r2SCAN meta-GGA run on LiBaCl3 (space group R-3c, rhombohedral) finished: high-frequency dielectric constant ε_∞ (r2SCAN) = 3.14
r2SCAN meta-GGA run on K2BaSrAs2 (space group P2_1/m, monoclinic) finished: high-frequency dielectric constant ε_∞ (r2SCAN) = 5.98
r2SCAN meta-GGA run on BaTiWO6 (space group P6_322, hexagonal) finished: high-frequency dielectric constant ε_∞ (r2SCAN) = 4.18
r2SCAN meta-GGA run on CsCdAs (space group P6_3/mmc, hexagonal) finished: high-frequency dielectric constant ε_∞ (r2SCAN) = 10.89
r2SCAN meta-GGA run on NiPS (space group P2_1/c, monoclinic) finished: high-frequency dielectric constant ε_∞ (r2SCAN) = 16.98
r2SCAN meta-GGA run on BaAl2Se4 (space group P4/nbm, tetragonal) finished: high-frequency dielectric constant ε_∞ (r2SCAN) = 4.82
r2SCAN meta-GGA run on Mg2SiO4 (magnesium orthosilicate) (space group I-42d, tetragonal) finished: high-frequency dielectric constant ε_∞ (r2SCAN) = 2.66
r2SCAN meta-GGA run on BaPb(CO3)2 (space group Pm, monoclinic) finished: high-frequency dielectric constant ε_∞ (r2SCAN) = 3.43
r2SCAN meta-GGA run on NaBeSb (space group P-6m2, hexagonal) finished: high-frequency dielectric constant ε_∞ (r2SCAN) = 7.76
r2SCAN meta-GGA run on Ga2TeS2 (space group I41md) finished: high-frequency dielectric constant ε_∞ (r2SCAN) = 6.02
r2SCAN meta-GGA run on TlYTe2 (space group R-3m, rhombohedral) finished: high-frequency dielectric constant ε_∞ (r2SCAN) = 8.87
r2SCAN meta-GGA run on rock-salt CaO (space group Fm-3m) finished: high-frequency dielectric constant ε_∞ (r2SCAN) = 3.52 [observed: electronic permittivity 3.33 (rocksalt)]
r2SCAN meta-GGA run on Mg(HSO4)2·H2O (space group C2/c, monoclinic) finished: high-frequency dielectric constant ε_∞ (r2SCAN) = 2.34
r2SCAN meta-GGA run on ZnHfN2 (space group P6_3mc, hexagonal) finished: high-frequency dielectric constant ε_∞ (r2SCAN) = 7.40
r2SCAN meta-GGA run on chalcopyrite lithium gallium telluride (space group I-42d, tetragonal) finished: high-frequency dielectric constant ε_∞ (r2SCAN) = 6.67
r2SCAN meta-GGA run on defect chalcopyrite CdAl2Se4 (space group I-4) finished: high-frequency dielectric constant ε_∞ (r2SCAN) = 5.61
r2SCAN meta-GGA run on Ca4OCl6 (space group P63mc) finished: high-frequency dielectric constant ε_∞ (r2SCAN) = 3.12
r2SCAN meta-GGA run on vacancy-ordered double perovskite cesium hexabromostannate (space group Fm-3m, cubic) finished: high-frequency dielectric constant ε_∞ (r2SCAN) = 3.38
r2SCAN meta-GGA run on BiHgO2I (space group C2/c) finished: high-frequency dielectric constant ε_∞ (r2SCAN) = 5.89
r2SCAN meta-GGA run on Rb2HfTeO6 (space group Fm-3m, cubic) finished: high-frequency dielectric constant ε_∞ (r2SCAN) = 4.10
r2SCAN meta-GGA run on BeCO3 (space group Cc) finished: high-frequency dielectric constant ε_∞ (r2SCAN) = 2.32
r2SCAN meta-GGA run on CsAlF3 (space group Fm-3m, cubic) finished: high-frequency dielectric constant ε_∞ (r2SCAN) = 2.70
r2SCAN meta-GGA run on Cs3RbAl4Cl16 (space group Pm, monoclinic) finished: high-frequency dielectric constant ε_∞ (r2SCAN) = 2.37
r2SCAN meta-GGA run on SrCu2S2 (space group P-3m1, trigonal) finished: high-frequency dielectric constant ε_∞ (r2SCAN) = 7.42
r2SCAN meta-GGA run on KScSi2O5(OH)2 (space group P2_1, monoclinic) finished: high-frequency dielectric constant ε_∞ (r2SCAN) = 2.65
r2SCAN meta-GGA run on NaLi3(SO4)2 (space group P2, monoclinic) finished: high-frequency dielectric constant ε_∞ (r2SCAN) = 2.19
r2SCAN meta-GGA run on PbCdOCl2 (space group C2/m) finished: high-frequency dielectric constant ε_∞ (r2SCAN) = 4.15
r2SCAN meta-GGA run on NaLi2GaP2 (space group P-4m2, tetragonal) finished: high-frequency dielectric constant ε_∞ (r2SCAN) = 7.73
r2SCAN meta-GGA run on Cs2NiPt2Se4 (space group Fmmm, orthorhombic) finished: high-frequency dielectric constant ε_∞ (r2SCAN) = 6.58
r2SCAN meta-GGA run on Cs4RbAu5 (space group P4/m, tetragonal) finished: high-frequency dielectric constant ε_∞ (r2SCAN) = 5.42
r2SCAN meta-GGA run on Ba2PBr (space group P6_3/mmc, hexagonal) finished: high-frequency dielectric constant ε_∞ (r2SCAN) = 5.05
r2SCAN meta-GGA run on RaHfF6 (space group Fm-3m, cubic) finished: high-frequency dielectric constant ε_∞ (r2SCAN) = 1.81